Ga2InPAs2 (space group I-4m2); PET-OMat-S (machine-learned potential); heat of formation -0.3 eV/atom
sulvanite copper niobium sulfide (space group P-43m); TPSS; heat of formation -0.5 eV/atom